[vdW-DF2] CrB-type ZrPd: density of states within about 0.2 eV of the Fermi level = 0.804 states/eV per atom, mean Fermi velocity = 2.773 10⁵ m/s
[r2SCAN+SOC] SrPtSi2 (space group R-3m): density of states within about 0.2 eV of the Fermi level = 0.281 states/eV per atom, mean Fermi velocity = 7.150 10⁵ m/s